{"compound": "Al1 Pt1 Ru1 Zn1", "space_group": "F4̄3m, no. 216", "method": "PBEsol+DMFT", "maximum dynamically screened moment of a d shell in the paramagnetic state [Bohr magnetons]": 0.079, "instantaneous d-shell moment (maximum over sites) [Bohr magnetons]": 1.361, "quasiparticle mass enhancement": 1.128}
{"compound": "(101)-oriented B1 Mn2 surface", "space_group": "I4/mcm, no. 140", "system": "6.3 Å slab", "method": "r2SCAN", "remark": "doubtful", "WF [eV]": 4.52}
{"compound": "Ca1 Ga4 O7", "space_group": "C2/c, no. 15", "system": "Pb substituting for Ga (site 2 of 2), 1 in every 8 substituted", "method": "r²SCAN+rVV10", "substitution energy E_sub [eV]": 3.90}
{"compound": "Cd2 O4 Sn1", "space_group": "Pbam, no. 55", "system": "P substituting for O (5-fold site), 1 in every 16 substituted", "method": "r2SCAN", "remark": "doubtful: the moment doesn't fit the electron count, so bands are partly filled on this k-mesh", "net μ_spin per cell [Bohr magnetons]": 0.501, "maximum local spin moment [Bohr magnetons]": 0.177}
{"compound": "Ag1 Ga2 La1", "space_group": "Cmcm, no. 63", "method": "HSE06", "electronic DOS in a window of about ±0.4 eV centered on the Fermi energy [states/eV per atom]": 0.328, "VRH shear modulus G [GPa]": 42.57, "E_VRH [GPa]": 105.3, "highest Gamma-point phonon wavenumber of the calculated cell [cm-1]": 211.7, "νH": 0.237, "speed of sound (longitudinal, polycrystalline) [km/s]": 4.081}
{"compound": "D019 Co₃Pt", "system": "neutral C interstitial, 24-atom supercell, elemental reference states", "method": "HSE06", "remark": "doubtful: it includes the strain energy of another functional's geometry", "E_form [eV]": 0.59}
{"compound": "ordered MoGe₀.₅Si₁.₅", "space_group": "P4mm, no. 99", "system": "Al substituting for Ge, 1 in every 4 substituted", "method": "r2SCAN", "cell length a [angstrom]": 3.223, "lattice constant c [angstrom]": 7.960, "avg. dopant–NN distance (10 neighbors) [angstrom]": 2.661, "atomic volume change ΔΩ/Ω0 [%]": -0.082}
{"compound": "Ru6 Ta2 Ti3 W1", "space_group": "Immm, no. 71", "method": "r²SCAN-L", "electronic DOS in a window of about ±0.4 eV centered on the Fermi energy [states/eV per atom]": 0.695}